r2SCAN meta-GGA gives Ti4Co7Sn6 (R-3m, #166) a shear modulus of elasticity of 60.1 GPa, a Young's modulus of 155 GPa, a Poisson coefficient of 0.29, a crystallographic density Dx of 8.04 g/cm3, a bulk modulus B of 120 GPa and a universal elastic anisotropy (AU) of 0.15.

r2SCAN meta-GGA predicts that YIrSn (Pnma, #62) has an unscreened Drude ħω_p of 3.94 eV, a lowest principal unscreened plasma frequency of 3.03 eV, a lowest bulk plasmon energy of 15.60 eV, a fraction of incident sunlight absorbed by an opaque specimen of 45 %, a daylight transmission at 10 nm thickness of 32 % and a bandwidth of hyperbolic dispersion of 0.00 eV.